[HSE06] Ag1 As1 O4 Sr1 [Cmcm], (010) surface plane, terminated by half a layer of O, with Ag beneath, from the bulk band edges: electron affinity χ = 4.43 eV
[r²SCAN] Ba2 Cu1 Ge2 O7 [P-421m], (201) surface plane, O-terminated, with O, O, O, Ge, Ge and Ba2O beneath: out-of-plane displacement of outer oxygen atoms (positive away from the slab centre) = -0.54 Å
[r2SCAN with HSE06 band edges] antiperovskite Ca3SnO [Pm-3m], La on Ca's site, in the growth that favours it most: energy of formation for net charge +1 with the electron chemical potential at the VBM = 0.03 eV, energy of formation for net charge 0 with the electron chemical potential at the VBM = 0.40 eV
[r2SCAN+rVV10 with HSE06 band edges] NiAs-type magnesium telluride [P63/mmc], tellurium vacancy (remark: further charges may be stable): (+2/+1) level relative to the valence band maximum = 1.38 eV, (+2/+1) level's depth below the conduction band minimum = 0.13 eV
[r2SCAN with HSE06 band edges] Ca3 Ge4 [P63/m], gallium-on-germanium substitution, site 6h at 0.37 0.06 0.25: (0/−1) level relative to the valence band maximum = 0.33 eV, (0/−1) level's depth below the conduction band minimum = 0.37 eV
[r²SCAN] B1 Ge2 Mn6 [P-62m], dilute Al solute (remark: it replaces Ge): enthalpy of dissolution per solute atom at saturation = 0.49 eV, relaxation volume ΔV_rel = 1.9 Å³ per solute atom, μ_solute = -0.2 Bohr magnetons
[r2SCAN with HSE06 band edges] Zn2Ge2AsP3 [C2], Ge on Zn's site, in the growth that favours it most: energy of formation for net charge +2 with the electron chemical potential at the VBM = -0.24 eV, energy of formation for net charge +1 with the electron chemical potential at the VBM = 0.77 eV, energy of formation for net charge 0 with the electron chemical potential at the VBM = 1.98 eV, energy of formation for net charge -1 with the electron chemical potential at the VBM = 4.05 eV, energy of formation for net charge -2 with the electron chemical potential at the VBM = 5.52 eV
[r2SCAN+rVV10 with HSE06 band edges] Ag1 Ga1 Mg1 Se3 [Cm], magnesium vacancy (remark: further charges may be stable): number of unpaired electrons per defect of charge -1 = 1, number of unpaired electrons per defect of charge -2 = 0.00
[r2SCAN with HSE06 band edges] thortveitite (scandium disilicate), scandium interstitial, in the growth that favours it most (remark: further charges may be stable): energy of defect formation with the Fermi level at the gap centre = 1.37 eV
[r²SCAN] apatite-type strontium fluorovanadate, (10-11) surface plane, terminated by half a layer of O, with Sr, O, half a layer of O and SrVO beneath: surface energy = 0.74 J/m^2
[r2SCAN+rVV10 with HSE06 band edges] Ba5 O2 P2 [Ima2], oxygen vacancy, site 4a at 0 0 0.4: (0/−1) level relative to the valence band maximum = 1.72 eV, (0/−1) level's depth below the conduction band minimum = 0.15 eV
[r²SCAN] β-gallium oxide, molybdenum-on-gallium substitution: (+3/+2) level relative to the valence band maximum = 0.68 eV, (+2/+1) level relative to the valence band maximum = 1.41 eV, (+1/0) level relative to the valence band maximum = 2.39 eV
[r2SCAN with HSE06 band edges] TiO2(B) [C2/m], interstitial Li, in the growth that favours it most (remark: further charges may be stable): energy of defect formation with the Fermi level at the gap centre = -1.40 eV
[HSE06] carbon [Fd-3m], lithium in an interstitial position (remark: further charges may be stable): (+1/0) level relative to the valence band maximum = 4.74 eV, (+1/0) level's depth below the conduction band minimum = 0.56 eV
[r²SCAN] C4 Ga1 Ti8 [I4/m], (310) surface plane, Ti-terminated, with Ti beneath: direction-averaged surface stress (tensile positive) = 2.1 N/m
[r²SCAN] Al5 Mo1 [P6322], (10-10) surface plane, terminated by 4 Al, with MoAl3 beneath: vacuum work function = 3.89 eV